First-principles data

[r²SCAN] NaLiB2C2 (Pmm2): elastic Debye temperature = 1088 K
[r²SCAN] orthorhombic PtAu (#59): elastic Debye temperature = 179.1 K